Simulation summary

## cubic Y3TiPd12 in Im-3m
r2SCAN results
volume: 16.6 Å3/atom

## B3NO6 in P1
GW (G0W0 from HSE06) results
calculated bandgap energy: 5.98 eV

## monoclinic Cs4Ag2VPS8 in C2
HSE06 results
formation energy per atom: -0.98 eV/atom

## trigonal CaTiRhAgBi3 in P3m1
r2SCAN results
remark: the magnetic order is undecided
magnetic moment: 0.00 μB per atom

## K2RuTaO6 in Fm-3m
r2SCAN results
magnetic moment: 0.00 μB per atom

## orthorhombic NiCoScF7 in C2221
r2SCAN+U results
formation energy per atom: -3.07 eV/atom

## orthorhombic CoGaGe2 in Cmcm
r2SCAN results
volume: 18.3 Å3/atom

## orthorhombic iron monoboride in Cmcm, double counting: fixed, kelvin: 600
r2SCAN+DMFT at 600 K with a fixed double counting results
smaller of the magnetic-ion shares of the valence and conduction band edge states in DMFT, taken as 0 when no gap exists or a wide band sets it: 0.00 %

## trigonal MnScAlSe4 in P3m1
r2SCAN+rVV10 results
magnetic moment: 0.00 μB per atom

## cubic chromium selenide bromide in F-43m
r2SCAN+rVV10 results
modulus of rigidity (G): 21 GPa
Young modulus: 52 GPa

## tetragonal Th2CoC2 in I4/mmm
r2SCAN+rVV10 results
energy above the lowest-energy combination of other phases: -31 meV atom⁻¹
density of states at the Fermi level: 0.38 per eV per atom

## tetragonal rubidium niobate in P4mm
HSE06 results
calculated bandgap energy: 3.06 eV

## monoclinic Y4MnFe3O12 in P21/c
r2SCAN results
crystallographic density D_x: 5.71 g/cm³
energy above the lowest-energy combination of other phases: 8 meV atom⁻¹
cohesive energy (E_coh): 6.25 eV/atom

## trigonal Mg3SbAs in P3m1
HSE06+D3 results
calculated bandgap energy: 1.02 eV

## orthorhombic MoSbO4 in Pna21
r2SCAN+U results
remark: the magnetic order is undecided
largest local moment: 0.51 Bohr magnetons
J_s: 0.14 T
min(E_non-FM) − E_FM: 0.0 meV per magnetic atom

## cubic Hg2Sn in Fm-3m
r2SCAN+rVV10 results
calculated bandgap energy: 0.00 eV

## monoclinic Y2NiSnSe6 in C2/m
r2SCAN+rVV10 results
calculated bandgap energy: 0.38 eV

## tetragonal BaAu2S2 in I41/amd
r2SCAN results
modulus of rigidity (G): 10 GPa
Young modulus: 28 GPa

## monoclinic BaTi5Al3 in P21/c
r2SCAN results
formation energy per atom: -0.28 eV/atom

## cubic Ti6MnSb in Pm-3
PBEsol results
volume: 16.1 Å3/atom

## rhombohedral Si2O3NH in R3m
r2SCAN+rVV10 results
formation energy per atom: -2.23 eV/atom

## monoclinic Fe4W2O9 in C2
r2SCAN+U results
crystallographic density D_x: 7.21 g/cm³

## hexagonal Zr9C in P63/mmc
r2SCAN results
volume: 21.7 Å3/atom

## rhombohedral HfTa2W4 in R-3m
PBEsol results
magnetic moment: 0.00 μB per atom

## Hf4Mo5Mn3 in P-6m2
r2SCAN results
magnetic moment: 0.00 μB per atom

## Si4ON5H in Cm
r2SCAN+rVV10 results
bulk modulus B_0: 127 GPa

## (101)-oriented orthorhombic VMnC surface in P21212
r2SCAN results
surface energy: 2.44 J m⁻²

## (20-23)-oriented hexagonal silver chromium disulfide surface in P63mc
r2SCAN results
remark: perhaps lowered by a distortion
surface energy: 0.72 J m⁻²

## (0001)-oriented trigonal ZrTi3Mn6Si2 surface in P3m1
r2SCAN results
surface energy: 2.31 J m⁻²

## monoclinic CuMnOSe in P2/c
r2SCAN+rVV10 results
volume: 16.8 Å3/atom

## monoclinic Mg3Sc2Te6 in Cm
r2SCAN+rVV10 results
calculated bandgap energy: 1.49 eV

## rhombohedral In4C4PH12ClF12 in R3m
HSE06 results
calculated bandgap energy: 4.19 eV